DFT results

FePd2Au in P4/mmm, No. 123, neutral Fe monovacancy, 32-atom cell, chemical potentials of the pure elements by r²SCAN (remark: doubtful: it includes the strain energy of another functional's geometry) => defect formation energy 1.18 eV
YNi2In in P63/mmc, neutral Y-on-In antisite, 32-atom cell, from the pure elements by r²SCAN => defect formation energy 0.56 eV
MgTaRuCo in F-43m, neutral Ta vacancy, 32-atom cell, from the pure elements by GGA-PBEsol => defect formation energy 4.72 eV
HfCoAl5 in P4/mmm, No. 123, neutral Co monovacancy, 28-atom cell, chemical potentials of the pure elements by TM (remark: doubtful: it includes the strain energy of another functional's geometry) => defect formation energy 2.23 eV
YScN2 in P2/m, No. 10, neutral N monovacancy (site 2 of 4), 24-atom cell, chemical potentials of the pure elements by r²SCAN => defect formation energy 3.72 eV
Pt2Se3 in C2/m, neutral Se vacancy (site 2 of 3), 30-atom cell, Se-rich by r²SCAN+D3(BJ) => defect formation energy 2.20 eV
Ag2In2GeO6 in C2/m, No. 12, neutral In monovacancy, 33-atom cell, chemical potentials of the pure elements by GGA-PBEsol => defect formation energy 6.28 eV
NaYP2S6 in P-1, neutral Y vacancy, 40-atom cell, from the pure elements by r²SCAN+rVV10 (remark: doubtful: it includes the strain energy of another functional's geometry) => defect formation energy 9.40 eV
Bi2S3 in P-1, neutral S vacancy (4-fold site), 30-atom cell, S-rich by LDA (remark: doubtful: it includes the strain energy of another functional's geometry) => defect formation energy 1.80 eV
MgScAu4Al2 in R-3m, No. 166, neutral Au on the Sc site, 32-atom cell, chemical potentials of the pure elements by r²SCAN => defect formation energy 2.35 eV
PbSnS2 in R-3m, neutral S-on-Sn antisite, 32-atom cell, from the pure elements by LDA (remark: doubtful: it includes the strain energy of another functional's geometry) => defect formation energy 2.09 eV
LaScO3 in P21/m, neutral Sc-on-La antisite, 30-atom cell, from the pure elements by SevenNet-0+D3(BJ) (machine-learned potential) => defect formation energy 1.13 eV